We ran rev-vdW-DF2 on CCN adsorbed on CsCl-type RuSi(110) with Ru/Si termination (remark: this method missed its lab check) and found that its energy of formation from CH₄(g), NH₃(g) and H₂(g) is 4.54 eV.

We ran rev-vdW-DF2 on Rh(C2H4)2Cp adsorbed on Rh(111) precovered with 5.7 NH per nm² (lateral cell area: 1.57 nm²) (remark: this method missed its lab check on clean surfaces) and found that its formation energy (against Rh(C2H4)2Cp(g)) is -0.86 eV.

We ran HSE06 (relaxed in HSE06) on F on O's site in amorphous Ga-Zn oxide (Ga:Zn = 5:1) (at an O site originally bonded to Ga at 1.90 Å, Ga at 1.92 Å, Zn at 2.01 Å, Zn at 2.12 Å, Fermi level at the conduction band minimum, against ½F2 and ½O2) (remark: a learned potential made the glass; not checked against measurements; one site in one model) and found that its defect formation energy, q = +1 is 0.17 eV.

We ran r2SCAN+rVV10//rev-vdW-DF2 on CH₃C(CH₃)CH₃/RuAl(100) (Al-terminated) (remark: the same calculation in rev-vdW-DF2 missed its lab check) and found that its formation energy referenced to gas-phase CH₄ and H₂ is 2.26 eV.

When Mo(C6H6) adsorbed on Si-terminated tetragonal MoSi2(112) precovered with 9.7 Si per nm² (1.24 nm² cell) is calculated with rev-vdW-DF2 (remark: this method missed its lab check on clean surfaces; the surface itself rearranges; the layer rearranges into a lower form than its reference; the layer has a lower arrangement that the search missed), the E_f [reference phases: Mo(s), CH₄(g), H₂(g)] is 4.67 eV and the change in adsorbate binding energy from the clean surface (positive = weakened, negative = strengthened) is 0.20 eV.

We ran DD-PBE0 on Cl_O in amorphous In-Ga-Zn-O (In:Ga:Zn = 1:1:4) (mean over sites, Fermi level at the conduction band minimum, against ½Cl₂ and ½O₂) (remark: a learned potential made the glass; not checked against measurements) and found that its defect formation energy, q = +1 is 1.85 eV.

We ran r2SCAN+rVV10//rev-vdW-DF2 on CH₂CHCHC adsorbed on the Al/Sc-terminated Al₃Sc(111) surface (remark: the same calculation in rev-vdW-DF2 missed its lab check) and found that its formation energy referenced to gas-phase CH₄ and H₂ is 4.70 eV.

When F_O in amorphous In-Ga-Zn-O (In:Ga:Zn = 1:3:6) (at an O site with original bond lengths of 1.82 and 1.90 Å (Ga–O) and 2.02 Å (Zn–O), EF at the CBM, relative to ½F₂ and ½O₂) is calculated with HSE06 hybrid DFT (remark: a learned potential made the glass; not checked against measurements; one site in one model; a lower form of another sort isn't counted), the defect formation energy, q = -1 is 0.28 eV.

We ran rev-vdW-DF2 on cyclo[CH2CHCHCHCHCH] adsorbed on Al-terminated γ-TiAl(110) (remark: this method missed its lab check) and found that its formation energy referenced to gas-phase CH₄ and H₂ is 6.16 eV.

When interstitial Cl in amorphous In-Ga-Zn oxide (In:Ga:Zn = 3:1:1) (at a site where it rests at charge -1 as a chloride ion, with Cl bonded to Ga at 2.35 Å, Ga at 2.68 Å, Fermi level at the conduction band minimum, against ½Cl2) is calculated with r2SCAN meta-GGA (remark: a learned potential made the glass; not checked against measurements; one site in one model), the defect formation energy, q = -1 is -0.01 eV.

When adsorbed CCHCHC on Mo(110) is calculated with r2SCAN+rVV10//rev-vdW-DF2 (remark: the same calculation in rev-vdW-DF2 missed its lab check), the formation energy referenced to gas-phase CH₄ and H₂ is 3.38 eV.

When fluorine substituting for oxygen in amorphous In₂O₃ (at an O site with original In–O bond lengths of 2.09, 2.10 and 2.17 Å, EF at the CBM, referenced to ½F₂ and ½O₂) is calculated with DD-PBE0 (remark: a learned potential made the glass; not checked against measurements; one site in one model), the defect formation energy, q = +1 is -1.42 eV and the defect formation energy, q = -1 is 0.51 eV.